Formula  Space group  Case  Theory  Remark  Result
Ag3ZnIn2  P4/mmm  -  r²SCAN+SOC  -  electronic DOS in a window of about ±0.2 eV centered on the Fermi energy 0.272 states/eV per atom
WTa2VC3  R3m  -  BEEF-vdW  -  electronic DOS in a window of about ±0.2 eV centered on the Fermi energy 0.445 states/eV per atom
TiV3  Cmcm  -  MS1  -  electronic DOS in a window of about ±0.2 eV centered on the Fermi energy 1.559 states/eV per atom
L12 ZrRh3  Pm-3m, cubic  -  HSE06  -  electronic DOS in a window of about ±0.2 eV centered on the Fermi energy 0.568 states/eV per atom; average Fermi velocity 6.140 10⁵ m/s
Ni6In2N  Fm-3m, cubic  -  AM05  doubtful: the average over energy may be far from the value at the Fermi level itself, and can even change the other way  electronic DOS in a window of about ±0.2 eV centered on the Fermi energy 0.658 states/eV per atom
InCu3O2  R-3m, rhombohedral  at 15 GPa  PBEsol  -  electronic DOS in a window of about ±0.2 eV centered on the Fermi energy 0.162 states/eV per atom; direction-averaged Drude plasma frequency 2.938 eV; free-carrier plasma energy in the ab plane 3.269 eV; intraband plasma frequency ωp (E ∥ c) 2.126 eV; ⟨ρλ⟩ (orientational average) 33.42 10⁻¹⁶ Ω m²; bulk resistivity × MFP, basal plane 27.89 10⁻¹⁶ Ω m²
SrAu2AgAl2  P-3m1, trigonal  -  OFR2  -  electronic DOS in a window of about ±0.2 eV centered on the Fermi energy 0.343 states/eV per atom
Mn2SnS4  Cmmm, orthorhombic  shear strain of +2.25% between the [010] and [100] directions  LDA  -  electronic DOS in a window of about ±0.2 eV centered on the Fermi energy 0.086 states/eV per atom; largest local spin magnetic moment μ_spin 4.177 μB; total energy per atom referenced to zero strain 1.185 meV/atom; tangential stress 0.940 GPa